{"formula": "InAl5N6", "sg": "R3, rhombohedral", "xc": "DFT (PBEsol)", "ΔE_f [eV/atom]": -1.18}
{"formula": "ordered Hf0.5Zr0.5O2", "sg": "P21, monoclinic", "case": "biaxially strained by -1.6% in the (100) plane", "xc": "revPBE", "remark": "doubtful", "harmonic average of the effective mass of holes over crystal directions [m_0]": 2.342}
{"formula": "BaH2", "sg": "Fm-3m, cubic", "xc": "PBE+D3", "remark": "doubtful: it includes the strain energy of another functional's geometry", "relative energy E_rel (reference: Pnma structure) [meV per atom]": 40.40}
{"formula": "ordered SnBr0.5I1.5", "sg": "P3m1, trigonal", "xc": "PBE+D3(BJ)", "remark": "without LO-TO splitting", "highest Γ-point phonon frequency [cm-1]": 153}